## Ti3Ag2Al4 in P-3m1
r²SCAN results
formation energy: -0.26 eV/atom

## monoclinic CdN6Sn3Zn2 in #4
the study of doping limits (r²SCAN+rVV10, against HSE06's band edges) results
p-type doping limit above the valence-band top: 1.32 eV
n-type doping limit below the conduction-band bottom: -1.49 eV

## rhombohedral C3Pb4Zr6 in #166
r²SCAN results
net magnetic moment: 0.00 μB/atom

## TeSO6 in P-1
r²SCAN results
volume: 13.5 Å³/atom

## Ga27AsN26 in F-43m
r²SCAN results
volume: 11.8 Å³/atom

## orthorhombic K2O10Ti5(001) surface in #63
r²SCAN results
surface energy: 0.39 J/m2

## tetragonal GaNi2Pt in #123
r²SCAN results
bulk modulus: 212 GPa

## LiTlBaMgCrO4(PO4)2 in P-3, (0001) surface, no spin
r²SCAN+rVV10 results
surface energy: 0.20 J/m2